Simulation summary

At the VASP (PBEsol) level, 575 °C-grown CuGaSe2 + 27% CuGaS2 alloy (anion share 0.9, Cu share 0.9, P dopant at 10^18 atoms/cm³) shows a solute supersaturation Δμ of 0.465 eV.